According to r²SCAN, B on Ga's site next to Mn on Ga's site in wurtzite GaN in P63mc (charge 0, C1 symmetry) has a mean distance from B to 4 N neighbours (for the defect's B) of 1.656 Å and a net spin moment of 4 μB.